With PBEsol+SOC, we obtain for Cu substituting for In in spinel CdIn2O4 (space group Fd-3m) (1 in 8) a net spin magnetization integrated over the cell of 1.997 μ_B, a largest local magnetic moment (spin contribution) of 0.863 μ_B and a magnitude of the largest atomic orbital magnetic moment of 0.082 μ_B. Calculations on a neutral Gd-on-Mn antisite in GdMnGe2O7 (space group Cmme) (44-atom cell) with PBEsol yield a net spin magnetization integrated over the cell of 47 μ_B and a largest local magnetic moment (spin contribution) of 6.884 μ_B. With PBEsol+U, we obtain for the point defect Cu_Ti in tetragonal lead(II) titanate (substitution level 1/8) (remark: doubtful: the moment doesn't fit the electron count, so bands are partly filled on this k-mesh) a net spin magnetization integrated over the cell of 2.852 μ_B and a largest local magnetic moment (spin contribution) of 0.888 μ_B. Calculations on the point defect Pb_Na in Cl₆KNaOs (space group P312) (substitution level 1/6) with r²SCAN+rVV10 yield a net spin magnetization integrated over the cell of 11 μ_B and a largest local magnetic moment (spin contribution) of 1.333 μ_B. Calculations on the point defect Au_Cd (site 1 of 3) in ordered Cd₀.₇₅Hg₀.₂₅Se (space group Pm) (substitution level 1/12) with HSE06 (remark: doubtful) yield a net spin magnetization integrated over the cell of 1.002 μ_B. With HLE16, we obtain for the point defect V_Cd⁰ (site 1 of 2) in cadmium monoxide (space group Pmmn) (24-atom host supercell) a net spin magnetization integrated over the cell of 2 μ_B and a largest local magnetic moment (spin contribution) of 0.681 μ_B. With WC, we obtain for the point defect Ge_Al (next to 3 P and 1 Sb) in ordered Ga₀.₅Al₀.₅P₀.₇₅Sb₀.₂₅ (space group P3m1) (with 25% germanium) (remark: doubtful) a net spin magnetization integrated over the cell of 0.260 μ_B and a largest local magnetic moment (spin contribution) of 0.052 μ_B. With HSE06, we obtain for a neutral Fe vacancy in Fe4CoPd2Ni (space group P4/mmm) (32-atom cell) a net spin magnetization integrated over the cell of 60.33 μ_B and a largest local magnetic moment (spin contribution) of 3.448 μ_B.